Calculated properties

r2SCAN+rVV10//rev-vdW-DF2 run on cyclo[CH(SiCl2)CHCHCHCH] adsorbed on Ni/Si-terminated NiSi(010) (axes b < a < c) (remark: the same calculation in rev-vdW-DF2 missed its lab check) finished: formation energy (against HCl(g), SiH4(g), CH4(g) and H2(g)) = 1.82 eV
RPBE ΔSCF on r2SCAN+rVV10 geometries run on clean, distorted cubic TaN(100) surface, F atom (bonded to C; one of 6 alike) of intact adsorbed hexafluoroacetylacetone (enol), coverage 0.65 × 10¹⁴ cm⁻² (remark: not checked against measurements; the thin slab distorts; the surface is metastable, as it has a lower form; the slab is probably too thin, so it may be 0.4 eV off) finished: core-level F 1s binding-energy shift (relative to F bonded to C in gaseous Hhfac, 1.34 Å from its heavy neighbour, after adding the adsorbate-free surface's work function) = -2.86 eV
optB88-vdW//PBE0-D3(BJ) run on gas-phase reaction Al(C2H5)2(EtCp) → Al(cyclo[C(CH2CH2)CHCHCHCH])(C2H5) + C2H6 (remark: not checked against measurements) finished: reaction enthalpy at 298 K = 50.9 kJ/mol
PBE0-D3(BJ) on r2SCAN+rVV10 geometries run on organosilicate glass (SiCOH) with CH3/Si = 1/3 (Si₃₀C₁₀O₅₅H₃₀ model), reaction Si-O + HF → Si-F + H-O of one molecule with one Si-O bond, a single 1.64 Å bond, picked for its low TS energy, between the attacked Si (bound to 3 O, 1 C) and the leaving O (bound to 2 Si, bond angle 124°) (remark: the same calculation in r2SCAN+rVV10 missed its lab check on reaction energies; the glass is a bond-switching model) finished: reaction energy (from the free gas and the empty glass, negative if favourable) = -0.52 eV
RPBE ΔSCF on r2SCAN+rVV10 geometries run on bare RuAl (110) substrate, Al atom (in C2H6Al; bonded to 2 C, and to 2 Ru of the surface) of reacted AlMe2Cl (split into C2H6Al (on Ru) and Cl (on Al and Ru)), coverage 1.00 × 10¹⁴ cm⁻² (remark: its lab check passed, but had no case like this; other products may be lower) finished: core-level Al 2p3/2 binding-energy shift (relative to the substrate's own line) = 0.93 eV
DFT (PBEsol) run on Cu [Fm-3m, No. 225], indium as a solute on the (100) face, stepped (9 -1 1) surface without reconstruction, 11.4 Å terraces, steps parallel to [011], one step-edge Cu replaced by In every 7.6 Å along the step finished: height above the unrelaxed step edge = 0.33 Å, offset from the unrelaxed step edge towards the lower terrace = 0.09 Å, shortest In-Cu distance = 2.60 Å
HSE06 hybrid DFT run on monoclinic HfO₂ [P2₁/c, No. 14], Rh atom occupying a Hf lattice site, lowest-energy structure taken separately for each charge (remark: the spin is unsure; not checked against measurements) finished: transition level above valence band (+1/0) = 0.89 eV, pressure coefficient of the transition level's height above the valence band (+1/0) = -1 meV/GPa, pressure coefficient of the transition level's depth below the conduction band (+1/0) = 2 meV/GPa
DFT (PBEsol) run on IrAl [Pm-3m], antisite disorder, long-range order parameter 0.75, where 1 is ordered and 0 random (remark: a cell changed shape, which a film might not allow) finished: shortest distance from Al to the nearest Al = 2.49 Å, shortest distance from Al to the nearest Ir = 2.35 Å, shortest distance from Ir to the nearest Ir = 2.59 Å